Calculated properties

Task: estimate the r²SCAN result for SnSi7 (P-43m).
Answer: B0 87 GPa

Q: What does PBEsol give for InGaAl4N6 (#156)?
A: The V/N is 11.4 Å³ per atom.